DFT results

BiOI (bismuthyl iodide) [I4/mmm, No. 139] | r²SCAN+rVV10 | formation energy: -1.07 eV/atom